With binary-encounter-Bethe (BEB) theory on G0W0 levels//ωB97X-D3(BJ), we obtain for gaseous Mo(vinyl)F5 (name: pentafluoro(vinyl)molybdenum) (remark: not checked against measurements) a total electron ionization cross section at 100 eV of 14.8 Å², a total electron ionization cross section at 200 eV of 13.2 Å², a total electron ionization cross section at 500 eV of 8.48 Å² and a total electron ionization cross section at 1000 eV of 5.35 Å².

With binary-encounter-Bethe (BEB) theory on G0W0 levels//ωB97X-D3(BJ), we obtain for gaseous BH3(SMe2) (name: (dimethyl sulfide)trihydridoboron) (remark: not checked against measurements) a total electron ionization cross section at 100 eV of 12.8 Å², a total electron ionization cross section at 200 eV of 9.77 Å², a total electron ionization cross section at 500 eV of 5.57 Å² and a total electron ionization cross section at 1000 eV of 3.34 Å².

With binary-encounter-Bethe (BEB) theory on G0W0 levels//ωB97X-D3(BJ), we obtain for gaseous MgCl(NCO) (name: chloro(isocyanato)magnesium) (remark: not checked against measurements) a total electron ionization cross section at 100 eV of 10.3 Å², a total electron ionization cross section at 200 eV of 8.18 Å², a total electron ionization cross section at 500 eV of 4.83 Å² and a total electron ionization cross section at 1000 eV of 2.93 Å².

With binary-encounter-Bethe (BEB) theory on G0W0 levels//ωB97X-D3(BJ), we obtain for gaseous Si(O)MeF (name: fluoro(methyl)oxosilicon) (remark: not checked against measurements) a total electron ionization cross section at 100 eV of 8.28 Å², a total electron ionization cross section at 200 eV of 6.94 Å², a total electron ionization cross section at 500 eV of 4.26 Å² and a total electron ionization cross section at 1000 eV of 2.63 Å².

Calculations on gaseous CdBr2 (name: cadmium dibromide) with binary-encounter-Bethe (BEB) theory on G0W0 levels//ωB97X-D3(BJ) (remark: not checked against measurements) yield a total electron ionization cross section at 100 eV of 12.2 Å², a total electron ionization cross section at 200 eV of 9.50 Å², a total electron ionization cross section at 500 eV of 5.58 Å² and a total electron ionization cross section at 1000 eV of 3.39 Å².

With binary-encounter-Bethe (BEB) theory on G0W0 levels//ωB97X-D3(BJ), we obtain for gaseous BMe2(OtBu) (name: (tert-butoxy)dimethylborane) (remark: not checked against measurements) a total electron ionization cross section at 100 eV of 21.0 Å², a total electron ionization cross section at 200 eV of 16.7 Å², a total electron ionization cross section at 500 eV of 9.77 Å² and a total electron ionization cross section at 1000 eV of 5.92 Å².

With binary-encounter-Bethe (BEB) theory on G0W0 levels//ωB97X-D3(BJ), we obtain for gaseous C6F6 (name: hexafluorobenzene) (remark: not checked against measurements) a total electron ionization cross section at 100 eV of 16.3 Å², a total electron ionization cross section at 200 eV of 14.6 Å², a total electron ionization cross section at 500 eV of 9.45 Å² and a total electron ionization cross section at 1000 eV of 5.98 Å².

With binary-encounter-Bethe (BEB) theory on G0W0 levels//ωB97X-D3(BJ), we obtain for gaseous VO(OEt)3 (name: triethoxooxovanadium) (remark: not checked against measurements) a total electron ionization cross section at 100 eV of 27.6 Å², a total electron ionization cross section at 200 eV of 22.8 Å², a total electron ionization cross section at 500 eV of 13.8 Å² and a total electron ionization cross section at 1000 eV of 8.46 Å².

With binary-encounter-Bethe (BEB) theory on G0W0 levels//ωB97X-D3(BJ), we obtain for gaseous Y(OAc)3 (name: tris(acetato)yttrium) (remark: not checked against measurements) a total electron ionization cross section at 100 eV of 26.9 Å², a total electron ionization cross section at 200 eV of 22.6 Å², a total electron ionization cross section at 500 eV of 13.9 Å² and a total electron ionization cross section at 1000 eV of 8.56 Å².

Calculations on gaseous ScCl3(OH2) (name: aquatrichloroscandium) with binary-encounter-Bethe (BEB) theory on G0W0 levels//ωB97X-D3(BJ) (remark: not checked against measurements) yield a total electron ionization cross section at 100 eV of 15.8 Å², a total electron ionization cross section at 200 eV of 12.3 Å², a total electron ionization cross section at 500 eV of 7.17 Å² and a total electron ionization cross section at 1000 eV of 4.33 Å².

Calculations on gaseous CuBr2 (name: copper dibromide) with binary-encounter-Bethe (BEB) theory on G0W0 levels//ωB97X-D3(BJ) (remark: not checked against measurements) yield a total electron ionization cross section at 100 eV of 10.8 Å², a total electron ionization cross section at 200 eV of 8.90 Å², a total electron ionization cross section at 500 eV of 5.56 Å² and a total electron ionization cross section at 1000 eV of 3.50 Å².